With r²SCAN+rVV10, we obtain for Mo3CrLi4Cs4O16 [P-43m, no. 215] a heat of formation of -2.29 eV atom⁻¹.
With r²SCAN, we obtain for CsBa7Ir12O38 [R3] a highest magnetic moment on any atom of 0.41 μB, a J_s of 0.00 T and a magnitude of the spin polarization at the Fermi level of 25 %.
Calculations on the point defect H(i) in Ni4NdLa3 [P3m1, no. 156] with r²SCAN (remark: 4f moments left out) yield a single-atom hydrogen binding energy in the host of 0.95 eV, a change in cell volume induced by one extra hydrogen atom of 0.9 Å3 and a M_tot(host cell + one H atom) − M_tot(host cell) of -0.25 μB.
Calculations on In15Au17Th16 [I-43m, no. 217] with r²SCAN yield a density of 11.17 g/cm³, a formation energy ΔE_cp relative to the most competing phases of 18 meV atom⁻¹, a cohesion energy of 4.66 eV atom⁻¹ and a N(E_F) of 0.42 per eV per atom.
Calculations on Ti2Au2AgNaO6 [C2/m, no. 12] with r²SCAN yield a heat of formation of -1.98 eV atom⁻¹.
With RPBE, we obtain for the (110) InHg2Ca surface [Fm-3m, no. 225] (remark: relaxed again to a volume 14% larger than its try's) a DFT-RPBE adsorption energy E_ads of O of 0.15 eV, a RPBE adsorption energy of CO of -0.32 eV and a RPBE adsorption energy difference ΔE_O − ΔE_CO of 0.47 eV.
Calculations on the (001) Ir2RuCsAs3 surface [F222, no. 22] (slab: large) with BEEF-vdW, on RPBE's structures (remark: relaxed again to a volume 8% larger than its try's) yield a BEEF-vdW adsorption energy of CO of -0.32 eV.
With an optimally tuned hybrid (PBE-based), we obtain for Cs2Cu2ThS4 [C2/m] an optimally tuned short-range exact-exchange fraction of 25.2 % and a mean-square spread of the Wannier orbital chosen for optimal tuning of 0.65 Å².
With HSE06, we obtain for SrCaMg4N4 [P-3m1] a calculated electronic band gap of 3.07 eV.
Calculations on the (0001) IrNi3O6 surface [R3, no. 146] (slab: large) with r²SCAN yield a ΔE_ads(H2O) at the r²SCAN level of -0.90 eV, a ΔE_ads(NH3) at the r²SCAN level of -1.12 eV and a r²SCAN relative adsorption energy ΔΔE_ads(H2O − NH3) of 0.22 eV.
Calculations on WNb2O8 [Pmn2_1, no. 31] with r²SCAN yield a stabilization energy due to electron self-trapping of 0.18 eV and a self-trapped electron level depth of 0.78 eV.
Calculations on NiIr4 [I4/m] with r²SCAN yield a heat of formation of 0.01 eV atom⁻¹.
With r²SCAN, we obtain for V11Hf9Si10 [P4, no. 75] a bulk elastic modulus of 173 GPa.
Calculations on BiSn2Ir3VTaZr [Cm, no. 8] with r²SCAN yield a calculated band gap volume deformation potential of -0.57 eV, a bandgap shift per unit pressure of 3.4 meV per GPa and a calculated dE_g^dir/d ln V of -1.42 eV.
With r²SCAN+rVV10, we obtain for MoIn23As7Te24Se [Cm, no. 8] a density of 5.67 g/cm³, a formation energy ΔE_cp relative to the most competing phases of 65 meV atom⁻¹ and a cohesion energy of 3.05 eV atom⁻¹.
With r²SCAN, we obtain for Y2La4O9 [C2/m, no. 12] a heat of formation of -3.72 eV atom⁻¹.
Calculations on Y2Si3O3N4 melilite with r²SCAN yield a bulk elastic modulus of 171 GPa.
Calculations on LaAsO4 [I41/a] with r²SCAN yield a weighted surface energy of the Wulff shape of 0.89 J/m², an area fraction of the dominant facet family in the Wulff shape of 58 %, an equilibrium crystal shape (ECS) flatness of 1.18, an elongation of the Wulff polyhedron of 1, a degree of sphericity of the equilibrium crystal habit of 0.92 and an E_f of a 5 nm nanoparticle of -2.504 eV atom⁻¹.
With r²SCAN+rVV10, we obtain for the (100) surface of PbIn2S4 [Pnma] a specific surface energy of 0.57 J/m².
Calculations on the (0001) RhScTe surface [P6_3mc, no. 186] with r²SCAN (remark: perhaps lowered by a distortion) yield a specific surface energy of 0.79 J/m².
Calculations on the (10-10) La2Si surface [P-62m, no. 189] with r²SCAN yield a specific surface energy of 0.75 J/m².
Calculations on SrB2O4 [Pbcn] with r²SCAN yield a weighted surface energy of the Wulff shape of 0.59 J/m², an area fraction of the dominant facet family in the Wulff shape of 43 %, an equilibrium crystal shape (ECS) flatness of 1.78, an elongation of the Wulff polyhedron of 1.23, a degree of sphericity of the equilibrium crystal habit of 0.81 and an E_f of a 5 nm nanoparticle of -2.848 eV atom⁻¹.
Calculations on the (001) surface of BiZnO2F [P4mm] with r²SCAN+rVV10 yield a specific surface energy of 0.81 J/m².
Calculations on Ti2ReBe [Pmma] with PBEsol yield a net magnetic moment μ of 0.00 μB per atom.
Calculations on ZnTl2O2 [C2/c, no. 15] with r²SCAN yield a heat of formation of -0.92 eV atom⁻¹.
Calculations on NbHf5Sc2N8 [P6_3/mmc, no. 194] with r²SCAN yield a net magnetic moment μ of 0.00 μB per atom.
With HSE06 (on a learned potential's structures, which DFT didn't relax again where its forces were small, with any size correction from that potential's own relaxations, and in HSE06's lattice), we obtain for alpha-Ta2SrO6 (ion: Cu, by: interstitial, directions: 1) a HSE06-calculated migration energy E_m of Cu_i along the easiest route of 0.73 eV.
Calculations on ZnCd4S5 [R3m, no. 160] with r²SCAN yield a heat of formation of -0.82 eV atom⁻¹.
Calculations on Sr3Ni2In3 [C2/m] with r²SCAN yield a heat of formation of -0.38 eV atom⁻¹.
With r²SCAN, we obtain for MgCuKTe2 [P3m1, no. 156] a heat of formation of -0.84 eV atom⁻¹.
With r²SCAN+rVV10, we obtain for IrTbSe3 [Pnma, no. 62] a heat of formation of -1.24 eV atom⁻¹.
Calculations on RhCuTe4 [P2/m, no. 10] with r²SCAN+D4 yield a bulk elastic modulus of 40 GPa.